{"compound": "CoGeLa2O6", "space_group": "#14", "method": "r2SCAN", "average volume per atom [Å^3/atom]": 11.9}